DFT results

Formula  Symmetry  Case  Method  Remark  γ$_{surf}$ [J/m2]
Ag$_{5}$Ba$_{3}$  Cmcm  (1 1 0) face, slab thickness = 8.9 Å  DFT-PBEsol  -  0.68
Rh5Si3  Pbam  (010) surface, 10.1 Å film  DFT-r2SCAN  -  2.02
Rb$_{2}$TeSe$_{2}$  Cmc2$_{1}$  (1 1 0) face, slab thickness = 19.0 Å  MACE-MPA-0+D3(BJ) (machine-learned potential)  -  0.32
Nb$_{3}$HfC$_{2}$N$_{2}$  Cm  (0 1 0) face, slab thickness = 6.1 Å  DFT-PBEsol  doubtful: the cells may differ in a second way, such as a distortion that only some of them made, so their differences needn't come from the stated change  3.19
IrBaO$_{5}$  P$\bar{1}$  (0 0 1) face, slab thickness = 13.2 Å  MACE-MPA-0 (machine-learned potential)  -  0.27
HgGa4P4Se  R3m  (11-20) surface, 3.9 Å film  DFT-r2SCAN  -  0.50
Zr3ZnN  Cmcm  (110) surface, 6.4 Å film  CHGNet 0.3.0 (machine-learned potential)  -  1.24
Al$_{2}$Cu$_{3}$Pt$_{2}$  R3m  (11$\bar{2}$0) face, slab thickness = 6.9 Å  DFT (LDA)  doubtful: it includes the strain energy of another functional's geometry  2.06
GaCu$_{3}$Ca$_{2}$  P6$_{3}$/mmc  (10$\bar{1}$0) face, slab thickness = 13.8 Å  r²SCAN+D3(BJ)  doubtful: it includes the strain energy of another functional's geometry  1.04
AuRb$_{2}$Cl  R$\bar{3}$m  (10$\bar{1}$0) face, slab thickness = 8.1 Å  DFT-r2SCAN  -  0.28
Zn$_{2}$NBr  Pna2$_{1}$  (1 0 0) face, slab thickness = 6.2 Å  DFT-PBEsol  -  0.51
NiMoB$_{2}$  P2$_{1}$/m  (0 1 0) face, slab thickness = 4.5 Å  MACE-MPA-0 (machine-learned potential)  -  2.98
Cr2B  Fddd  (010) surface, 3.6 Å film  DFT-PBEsol  -  3.79
OsGa2  Fddd  (001) surface, 6.5 Å film  WC  doubtful: it includes the strain energy of another functional's geometry  2.00
AlB$_{3}$N$_{4}$  R3m  (11$\bar{2}$0) face, slab thickness = 5.4 Å  BEEF-vdW  doubtful: it includes the strain energy of another functional's geometry  0.41
WInO4  Cmmm  (010) surface, 3.5 Å film  DFT-HSE06  doubtful: it includes the strain energy of another functional's geometry  0.81
InPd$_{2}$Hf  P4/mmm  (1 1 0) face, slab thickness = 4.7 Å  r²SCAN+SOC  doubtful: it includes the strain energy of another functional's geometry  1.18
TaO  Pm-3m  (110) surface, 15.8 Å film  DFT-r2SCAN  -  2.93
Pd$_{2}$Y$_{7}$S$_{2}$  Imm2  (0 1 0) face, slab thickness = 22.3 Å  DFT-PBEsol  -  1.51
Cr2Ag2SbS6  C2/m  (010) surface, 5.4 Å film  DFT (LDA)  doubtful: it includes the strain energy of another functional's geometry  0.76
Ga$_{2}$NiCa  Cmcm  (1 1 0) face, slab thickness = 7.4 Å  r²SCAN+SOC  doubtful: it includes the strain energy of another functional's geometry  1.22
NiRhMg$_{2}$Sb$_{2}$  Ibam  (0 1 0) face, slab thickness = 6.2 Å  DFT-HSE06  doubtful: it includes the strain energy of another functional's geometry  0.67
Y2ZrN3  P-3m1  (10-10) surface, 8.7 Å film  vdW-DF3-opt2  doubtful: it includes the strain energy of another functional's geometry  2.54
ordered Ba$_{0.2}$Sr$_{0.8}$O  C2/m  (0 1 0) face, slab thickness = 7.3 Å  MACE-MPA-0 (machine-learned potential)  -  0.94